First-principles data

Compound & Method & E − E_start [eV] \\
\hline
Si: silicon with 3 As added and 2 Si removed, in charge state +2, structure e4be3a & DFT (r2SCAN) & -0.96 \\